DFT results

r2SCAN-D4/SMD//B3LYP-D4 run on aqueous cleavage of the Si-O bond of Si-OH at a corner of the cube Si8O12, whose other corners bear H (a cluster model of SiO2) by H3PO4, explicit solvation by 3 further H2O, 1 mol dm⁻³ etchant, by an associative mechanism (remark: this method missed its lab check; a structure keeps a stray imaginary mode; the vibrations don't confirm a saddle) finished: Gibbs free energy of activation ΔG‡ at 25 °C for the greatest climb from the reactants or any previously reached minimum = 72.0 kJ/mol, base-10 logarithm of the per-bond Eyring rate in s⁻¹ at 25 °C and an etchant concentration of 1 mol L⁻¹ = 0.2